Simulation summary

Q: What does optB86b-vdW give for GaS, 4 layers, AbbA CaaC BccB CbbC stacking order (site order: bottom to top, uppercase = anion) (remark: not checked against measurements)?
A: The mean electrostatic potential at layer 2's atoms minus layer 1's (from the bottom) is 21.6 mV, the mean electrostatic potential at layer 3's atoms minus layer 2's (from the bottom) is 16.1 mV and the mean electrostatic potential at layer 4's atoms minus layer 3's (from the bottom) is -6.8 mV.